Simulation summary

According to r2SCAN+rVV10, Pr<sub>2</sub>SiO<sub>4</sub>CN<sub>2</sub> in P-1, triclinic (remark: 4f moments left out) has a net magnetic moment of 0.00 μB per atom.
At the r2SCAN+rVV10 level, NdSCl in P2<sub>1</sub>/c, monoclinic (remark: 4f moments left out) shows a net magnetic moment of 0.00 μB per atom.
At the DFT-HSE06 level, BaAg2O2 in I41/amd shows a net magnetic moment of 0.00 μB per atom.
At the DFT-PBEsol level, In<sub>4</sub>Co<sub>2</sub>Sc<sub>3</sub> in P-6, hexagonal (remark: the magnetic order is undecided) shows a net magnetic moment of 0.00 μB per atom.
At the DFT-r2SCAN level, Au<sub>8</sub>Pd<sub>4</sub>Ca in I4/mmm, tetragonal shows a net magnetic moment of 0.00 μB per atom.
According to DFT-r2SCAN, MoTa<sub>3</sub> in Immm, orthorhombic has a net magnetic moment of 0.00 μB per atom.
According to DFT-r2SCAN, MgZrRh in P4/nmm has a net magnetic moment of 0.00 μB per atom.
At the DFT-r2SCAN level, B2 NiMn shows a net magnetic moment of 2.40 μB per atom.
At the r2SCAN+rVV10 level, otavite (CdCO<sub>3</sub>) in R-3c, rhombohedral shows a net magnetic moment of 0.00 μB per atom.
At the DFT-r2SCAN level, IrTiHf in Imma, orthorhombic shows a net magnetic moment of 0.00 μB per atom.
According to PBE0, Ag2ZrF7 in C2/c (remark: the magnetic order is undecided) has a net magnetic moment of 0.10 μB per atom.
At the DFT-r2SCAN level, wadsleyite (Mg<sub>2</sub>SiO<sub>4</sub>) in Imma, orthorhombic shows a net magnetic moment of 0.00 μB per atom.
According to DFT-r2SCAN, LiPrAs in P4/nmm (remark: 4f moments left out) has a net magnetic moment of 0.00 μB per atom.
According to DFT-r2SCAN, HfTe in P-6m2, hexagonal has a net magnetic moment of 0.00 μB per atom.
According to DFT (LDA), HfTeS in P3m1 has a net magnetic moment of 0.00 μB per atom.
According to r2SCAN+rVV10, Sn<sub>4</sub>BiTe<sub>3</sub> in I4/mmm, tetragonal has a net magnetic moment of 0.00 μB per atom.
According to r2SCAN+rVV10, Al<sub>4</sub>MnZnS<sub>8</sub> in P-4, tetragonal has a net magnetic moment of 0.00 μB per atom.
According to DFT-r2SCAN, ErMgTl in P-62m (remark: 4f moments left out) has a net magnetic moment of 0.00 μB per atom.
At the DFT-r2SCAN level, Cd<sub>9</sub>Pd<sub>2</sub>Ba in I4<sub>1</sub>/amd, tetragonal shows a net magnetic moment of 0.00 μB per atom.
At the DFT-r2SCAN level, Tl<sub>4</sub>Pd<sub>4</sub>Ba<sub>3</sub> in Immm, orthorhombic shows a net magnetic moment of 0.00 μB per atom.
According to DFT-PBEsol, orthorhombic WP has a net magnetic moment of 0.00 μB per atom.
At the DFT-r2SCAN level, YbZn2Sb2 in P-3m1 shows a net magnetic moment of 0.00 μB per atom.
According to DFT-HSE06, ordered Hg<sub>0.8</sub>Cd<sub>0.2</sub>Te<sub>0.2</sub>Se<sub>0.8</sub> in I-4m2, tetragonal has a net magnetic moment of 0.00 μB per atom.
At the r2SCANh level, thortveitite-type In<sub>2</sub>Si<sub>2</sub>O<sub>7</sub> shows a net magnetic moment of 0.00 μB per atom.
At the HSE06+D3 level, Ga<sub>2</sub>Te<sub>5</sub> in C2/m, monoclinic shows a net magnetic moment of 0.00 μB per atom.
At the DFT-PBEsol level, AgCaBa in P2<sub>1</sub>/c, monoclinic shows a net magnetic moment of 0.00 μB per atom.
According to r2SCAN+U, BaMn2Fe4O11 in Cc has a net magnetic moment of 0.33 μB per atom.
According to r2SCAN+rVV10, Te<sub>2</sub>Se in P6<sub>3</sub>mc, hexagonal has a net magnetic moment of 0.00 μB per atom.
At the DFT-r2SCAN level, ordered Sc<sub>3.5</sub>In<sub>1.5</sub>N in Cmmm, orthorhombic shows a net magnetic moment of 0.00 μB per atom.
According to DFT-r2SCAN, FeMn<sub>3</sub>S<sub>6</sub> in P1, triclinic has a net magnetic moment of 0.10 μB per atom.
According to DFT-r2SCAN, CdSrF<sub>4</sub> in I4<sub>1</sub>/a, tetragonal has a net magnetic moment of 0.00 μB per atom.
According to DFT (LDA), Bi<sub>4</sub>In<sub>4</sub>K<sub>3</sub> in I4/mmm, tetragonal has a net magnetic moment of 0.00 μB per atom.